Simulation summary

Task: estimate the transition-state theory on r2SCAN+rVV10 result for the reaction O-H* + HfCpCl3 → O-HfCl3* + CpH (HfCpCl3 = trichloro(cyclopentadienyl)hafnium) on methylated amorphous SiO2 (a model of SiOCH), with 2.8 Si-CH3 and 1.4 OH per nm² (1.45 nm² cell, gas at 10 Pa) (remark: this method missed its lab check on sticking probabilities; one patch of a glass that a learned potential made; the slab may have a lower form; with estimated vibrations).
Answer: log10 A (s⁻¹), reaction from the adsorbed state, 250 °C 12.8 and decadic logarithm of the rate coefficient in s⁻¹ for reaction out of the adsorbed state at 250 °C 2.5